{"formula": "orthorhombic InB6N4As3", "sg": "Imm2, No. 44", "case": "-1.6% biaxial strain parallel to (010)", "xc": "DFT-r2SCAN", "maximum distance from In to its first-shell neighbors [Å]": 2.116, "out-of-plane strain ε⊥ for the (010) orientation [%]": 0.753}
{"formula": "tetragonal Ti5In4", "sg": "I4/mmm, No. 139", "case": "+4.5% [100]/[001] shear strain", "xc": "DFT-r2SCAN", "remark": "doubtful: the cell may not be fully relaxed", "maximum distance from In to its first-shell neighbors [Å]": 3.411}
{"formula": "LuNiIn2", "sg": "Cmcm", "case": "+1.2% biaxial strain in the (001) plane", "xc": "DFT-r2SCAN", "maximum distance from In to its first-shell neighbors [Å]": 3.390, "out-of-plane strain ε⊥ for the (001) orientation [%]": -1.396}
{"formula": "orthorhombic LaInHgS3", "sg": "Cmcm, No. 63", "xc": "DFT-r2SCAN", "maximum distance from In to its first-shell neighbors [Å]": 3.236}
{"formula": "CrVO4-type InVO4", "case": "+1% biaxial strain parallel to (001)", "xc": "DFT-HSE06", "maximum distance from In to its first-shell neighbors [Å]": 2.187, "out-of-plane strain ε⊥ for the (001) orientation [%]": -0.777}
{"formula": "monoclinic ordered Al0.5In0.5Bi2Se4", "sg": "P2/m, No. 10", "case": "uniaxially strained by -2% along [100]", "xc": "DFT-r2SCAN", "maximum distance from In to its first-shell neighbors [Å]": 2.837, "average strain perpendicular to the loading direction [%]": 0.915}
{"formula": "orthorhombic ordered In0.2Ga0.8P0.6Sb0.4", "sg": "Imm2, No. 44", "case": "uniaxially strained by -0.8% along [001]", "xc": "DFT-HSE06", "maximum distance from In to its first-shell neighbors [Å]": 2.741, "average strain perpendicular to the loading direction [%]": 0.252}
{"formula": "orthorhombic ordered Sc4Al0.5In0.5BiN2", "sg": "Imm2, No. 44", "case": "+3% biaxial strain parallel to (001)", "xc": "DFT-r2SCAN", "maximum distance from In to its first-shell neighbors [Å]": 3.421, "out-of-plane strain ε⊥ for the (001) orientation [%]": -1.720}